| Crystal | Space group | System | Functional | Remark | Result |
|---|---|---|---|---|---|
| orthorhombic SnO (tin(II) oxide) | Pmn2<sub>1</sub>, #31 | -3% (010) biaxial strain | rVV10 | - | lowest q = 0 optical phonon frequency ν<sub>opt</sub> (minus sign if imaginary) 92.02 1/cm |
| Al4Sb3P | P-43m | +1% uniaxial strain along [111] | DFT (PBEsol) | - | lowest q = 0 optical phonon frequency ν<sub>opt</sub> (minus sign if imaginary) 65.93 1/cm |
| ZnZrCSe | P3m1 | - | PET-OMAD-S+D3(BJ) (machine-learned potential) | - | lowest q = 0 optical phonon frequency ν<sub>opt</sub> (minus sign if imaginary) -94.24 1/cm |
| CsSnI2Br perovskite | P4/mmm | -0.75% uniaxial strain along [100] | DFT (PBEsol) | - | lowest q = 0 optical phonon frequency ν<sub>opt</sub> (minus sign if imaginary) -89.58 1/cm |
| hcp palladium | - | - | DFT (PBE) | - | lowest q = 0 optical phonon frequency ν<sub>opt</sub> (minus sign if imaginary) 66.18 1/cm |
| Ti3In | Pm-3m | - | PET-OMat-S (machine-learned potential) | - | lowest q = 0 optical phonon frequency ν<sub>opt</sub> (minus sign if imaginary) 152.7 1/cm |
| orthorhombic HfGeZr<sub>2</sub>S<sub>8</sub> | C222, #21 | - | PET-MAD-S 1.6 (machine-learned potential) | - | lowest q = 0 optical phonon frequency ν<sub>opt</sub> (minus sign if imaginary) -85.80 1/cm |
| delta-tungsten mononitride | P-6m2, #187 | - | r2SCAN meta-GGA | - | lowest q = 0 optical phonon frequency ν<sub>opt</sub> (minus sign if imaginary) 473.3 1/cm |
| trigonal yttrium indium aluminum oxide YInAl<sub>2</sub>O<sub>6</sub> | P-3m1, #164 | - | MACE-MPA-0 (machine-learned potential) | - | lowest q = 0 optical phonon frequency ν<sub>opt</sub> (minus sign if imaginary) 100.0 1/cm |
| rhombohedral indium scandium oxide InScO<sub>3</sub> | R3c, #161 | with the lattice vectors of InAlO<sub>3</sub> | DFT (PBE) | - | lowest q = 0 optical phonon frequency ν<sub>opt</sub> (minus sign if imaginary) 149.1 1/cm; relative permittivity ε<sub>r</sub> (electronic contribution, averaged over directions) 4.567 |
| Rb2PtCl4 (rubidium platinum chloride) | #123 | - | PET-OMAD-S (machine-learned potential) | - | lowest q = 0 optical phonon frequency ν<sub>opt</sub> (minus sign if imaginary) 62.83 1/cm |
| tetragonal FeSe (iron monoselenide) | P4/nmm, #129 | +1.5% strain applied along the [110] axis | rev-vdW-DF2 | doubtful | lowest q = 0 optical phonon frequency ν<sub>opt</sub> (minus sign if imaginary) 141.9 1/cm |
| trigonal tellurium | P3<sub>1</sub>21, #152 | -1% (0001) biaxial strain | PBE+D3(BJ) | - | lowest q = 0 optical phonon frequency ν<sub>opt</sub> (minus sign if imaginary) 79.98 1/cm |
| rhombohedral InBSb<sub>2</sub> | R3m, #160 | - | DFT (PBEsol) | - | lowest q = 0 optical phonon frequency ν<sub>opt</sub> (minus sign if imaginary) 34.52 1/cm |
| orthorhombic Cu-Al compound CuAl<sub>5</sub> | Amm2, #38 | - | MACE-MPA-0 (machine-learned potential) | - | lowest q = 0 optical phonon frequency ν<sub>opt</sub> (minus sign if imaginary) 53.78 1/cm |
| tetragonal SnSi<sub>2</sub>Ge<sub>3</sub> | I-4m2, #119 | -0.75% (001) biaxial strain | DFT (PBE) | - | lowest q = 0 optical phonon frequency ν<sub>opt</sub> (minus sign if imaginary) 62.13 1/cm |
| orthorhombic AgNO<sub>2</sub> (silver(I) nitrite) | Imm2, #44 | -1.2% strain applied along the [100] axis | rVV10 | - | lowest q = 0 optical phonon frequency ν<sub>opt</sub> (minus sign if imaginary) 47.74 1/cm |
| trigonal AlGaBAs<sub>3</sub> | P3m1, #156 | -0.8% (0001) biaxial strain | DFT (PBE) | - | lowest q = 0 optical phonon frequency ν<sub>opt</sub> (minus sign if imaginary) 59.96 1/cm |
| InCu7O4 | C2/m | - | r2SCAN meta-GGA | - | lowest q = 0 optical phonon frequency ν<sub>opt</sub> (minus sign if imaginary) 33.72 1/cm |
| rhombohedral yttrium bismuth aluminum oxide YBiAl<sub>2</sub>O<sub>6</sub> | R32, #155 | - | MACE-MPA-0 (machine-learned potential) | - | lowest q = 0 optical phonon frequency ν<sub>opt</sub> (minus sign if imaginary) -95.96 1/cm |
| hexagonal NbC (columbium carbide) | P-6m2, #187 | - | optB88-vdW | - | lowest q = 0 optical phonon frequency ν<sub>opt</sub> (minus sign if imaginary) 471.9 1/cm |
| hexagonal La-Mg-Al compound LaMg<sub>2</sub>Al<sub>3</sub> | P6/mmm, #191 | - | MACE-MPA-0 (machine-learned potential) | - | lowest q = 0 optical phonon frequency ν<sub>opt</sub> (minus sign if imaginary) 83.26 1/cm |
| TlAlAs2 | P4/mmm | at 4.5 GPa | revPBE | - | lowest q = 0 optical phonon frequency ν<sub>opt</sub> (minus sign if imaginary) 46.02 1/cm |
| tetragonal PbCsBr<sub>2</sub>Cl | P4/mmm, #123 | +2% (110) biaxial strain | DFT-LDA | - | lowest q = 0 optical phonon frequency ν<sub>opt</sub> (minus sign if imaginary) -36.04 1/cm |